With DFT (PBEsol), we obtain for AuMo3 (Fm-3m, no. 225) (remark: doubtful: the cell and its end members may not have kept one structure) a mixing energy relative to Mo and Au in the Im-3m structure of 401.7 meV atom⁻¹.
With MACE-MPA-0 (machine-learned potential), we obtain for AuMo (Pm-3m, no. 221) a mixing energy relative to Mo and Au in the Im-3m structure of 561.5 meV atom⁻¹.
With DFT (PBEsol), we obtain for Au3Mo (Fm-3m, no. 225) (remark: not the ground state; doubtful: the cell and its end members may not have kept one structure) a mixing energy relative to Mo and Au in the Im-3m structure of 341.9 meV atom⁻¹.